Q: What does HSE06 on r2SCAN+rVV10 geometries give for perovskite CaTiO₃:Ba,Zr (2 Ba_Ca + 2 Zr_Ti per 8 f.u.) (quasi-random site occupation (one cell), zero-stress geometry) (remark: not checked against measurements; the perovskite cell's tilts and polarity may come from its cation order)?
A: The energy measured from the phase-separated perovskites 0.75 CaTiO₃ + 0.25 BaZrO₃ is 195.2 meV per formula unit.